Simulation summary

| formula | symmetry | theory | result |
|---|---|---|---|
| Y$_{2}$V$_{2}$O$_{7}$ (yttrium vanadium oxide) | Fd$\bar{3}$m, #227 | r2SCAN+U | ⟨V$_{Bader}$⟩(Y) 11.9 Å3; ⟨V$_{Bader}$⟩(V) 7.0 Å3; ⟨V$_{Bader}$⟩(O) 12.5 Å3 |
| Hf-Pd-Au compound HfPdAu | P4/nmm, #129 | DFT-r2SCAN | free-carrier plasma energy without interband screening 4.19 eV; lowest principal unscreened plasma frequency 3.69 eV; lowest-energy plasmon 11.39 eV; solar absorptance of an opaque sample 55 %; daylight transmittance of a 10 nm film 30 %; width of the hyperbolic region 0.00 eV |